First-principles data

We ran harmonic transition-state theory on optB88-vdW//rev-vdW-DF2 on the surface step cod* + O* → cyclo[CCH$_2$CH$_2$CHCHCH$_2$CH$_2$CH]* + OH* on Rh(100) (cod: 1,5-cyclooctadiene) (remark: the same calculation in rev-vdW-DF2 missed its lab check on barriers) and found that its log10 of the forward rate constant in s⁻¹ at 200 °C, per site at unit coverages is 3.8, its log10 of the forward rate constant in s⁻¹ at 300 °C, per site at unit coverages is 5.3, its log10 of the forward rate constant in s⁻¹ at 400 °C, per site at unit coverages is 6.4 and its log10 of the backward rate constant in site⁻¹ s⁻¹ at 300 °C and unit coverages is 3.1.
We ran harmonic transition-state theory on RPBE//rev-vdW-DF2 on conversion of the ring species cyclo[CCCH$_2$CH$_2$CCCH$_2$CH]* to cyclo[CCCH$_2$CH$_2$CCCHCH]* with release of H* onto Ir(100) and found that its log10(k$_f$/s⁻¹) at 200 °C is 3.4, its log10(k$_f$/s⁻¹) at 300 °C is 5.3, its log10(k$_f$/s⁻¹) at 400 °C is 6.6 and its log10 of the backward rate constant in site⁻¹ s⁻¹ at 300 °C and unit coverages is 3.1.
We ran harmonic transition-state theory on optB88-vdW//rev-vdW-DF2 on the reaction Ru(CH2CHCHCH2)(PhEt)* → Ru(CH2CHCHCH2)* + PhEt* on Ru(0001) precovered with 3.8 NH per nm² (1.59 nm² cell, PhEt: ethylbenzene) (remark: the same calculation in rev-vdW-DF2 missed its lab check on clean surfaces' barriers; a bond is so stretched that an adsorbate may be little more than its pieces; may be too fast, as any rise to the separated fragments isn't counted) and found that its log10(k$_f$/s⁻¹) at 200 °C is 9.8, its log10(k$_f$/s⁻¹) at 300 °C is 10.3 and its log10(k$_f$/s⁻¹) at 400 °C is 10.6.